{"compound": "CdSn0.35Ge0.65As2", "space_group": "I-42d", "system": "randomly substituted solid solution", "method": "HSE06", "calculated band gap [eV]": 0.39}